At the DD-RSH-CAM level, an interstitial fluorine atom (F(i)) in ordered Mg0.75Cd0.25Te in P-43m (an ordered alloy) shows a nearest-neighbour F–Mg distance, charge state +1 of 1.89 angstrom and a nearest-neighbour F–Mg distance, charge state -1 of 2.05 angstrom.